First-principles data

compound; case; method; remark; ¹⁷O NMR quadrupolar coupling parameter C_Q [MHz]
low-density amorphous InGaZnO4 (5.53 g/cm³); "O atom (bonded to 3 In and 1 Zn; 3.44 Å from the defect) at an O vacancy holding one H (charge -1; as H on metal; the missing O was bonded to 1 Ga and 2 Zn; nearest metals Ga at 1.8 Å, Zn at 2.1 Å, Zn at 2.6 Å, In at 2.9 Å and Ga at 3.1 Å)"; LAK on r²SCAN geometries; "such values missed their lab check; a learned potential made the glass; the structure isn't a minimum in HSE06; it may ionize in a larger cell; metals trap two of the electrons, and in HSE06 such forms are almost never as stable as charge +1; includes a lasting rearrangement of the glass"; 1.75